Calculated properties

- In2AlN3 (I-4m2, No. 119), (001) biaxial strain, ε = -0.75%: DFT-r2SCAN volume per atom 14 Å³ per atom